{"formula": "interstitial F at the coincidence interface of tetragonal MoSi2(110) with Si-terminated 3C-SiC(111)", "case": "one solute atom per 0.71 nm², matched at 4:9 surface cells, rotated by 0.1°, SiC strained by -2% and -2.3%", "xc": "DFT-r2SCAN", "remark": "not checked against measurements; an idealized interface, with no sites tried inside the SiC; includes a transfer of charge that parted faces wouldn't have", "surface segregation energy of an interstitial solute from bulk MoSi₂ onto the SiC fracture surface (< 0 when bound) [eV]": -8.19}